When TiS2 [R-3m, no. 166] is calculated with r2SCAN+rVV10, the energy cost of exfoliation per unit area (ΔE_exf) is 13.1 meV Å⁻², the E_exf per atom is 44 meV/atom, the interlayer binding energy for an energetically more favourable stacking is 21.1 meV Å⁻² and the monolayer IP is 6.08 eV.
We ran r2SCAN+rVV10 on ZrTeS [P3m1] and found that its energy cost of exfoliation per unit area (ΔE_exf) is 18.4 meV Å⁻², its E_exf per atom is 78 meV/atom and its electrostatic potential step across the monolayer is 0.04 eV.